{"formula": "porous organosilicate glass (SiCOH) with two methyl groups to three Si (modelled as Si27C18O45H54)", "case": "reaction Si-CH3 + CH3OH → Si-OCH3 + CH4 of one molecule with one Si-CH3 bond, at one 1.84 Å bond picked for a low transition state, with the attacked Si bonded to 3 O and 1 C, and the leaving C to 3 H and 1 Si at angles of 110°, 111° and 111° to the bond", "xc": "rev-vdW-DF2 on r2SCAN+rVV10 geometries", "remark": "the same calculation in r2SCAN+rVV10 missed its lab check on reaction energies; the glass is a bond-switching model", "reaction energy ΔE (from the isolated molecule and bare glass, byproduct released as gas, negative if favorable) [eV]": -1.19}
{"formula": "HfO2(-111) (monoclinic, chlorinated surface, 9.2 Cl/nm²)", "case": "ligand transfer Cl* + Al(CH3)3 → CH3* + AlCl(CH3)2, which hands CH3 to a top Hf atom (originally bonded to 4 O and 3 Cl), 1.31 nm² surface cell", "xc": "ωB97M-V//r2SCAN+rVV10", "remark": "not checked against measurements; a far lower form of the product probably exists; includes the strain of a crowded layer", "reaction energy at infinite separation of both reactants and products [eV]": 0.30, "E(adsorbed products) − E(separated reactants) [eV]": -0.19, "product desorption energy [eV]": 0.49}
{"formula": "Ge(100)(2×1)-H, one H atop each dimer atom", "case": "etch step (*Ge)2(*GeH)GeF + F(g) → (*Ge)2GeF2 + *GeH• (F• breaking the Ge-Ge dimer bond), 1.28 nm² surface cell", "xc": "r2SCAN+rVV10", "remark": "not checked against measurements", "ΔE_rxn (separated reactants → product) [eV]": -3.40}
{"formula": "surface reaction CH3C(CH3)NCCH2(a) → CH3CCH3(a) + CH2CN(a) on NiSi(010) terminated by both Ni and Si atoms (cell with b < a < c)", "xc": "rev-vdW-DF2", "remark": "not checked against measurements", "energy change of the surface reaction, each species adsorbed on its own [eV]": -0.22}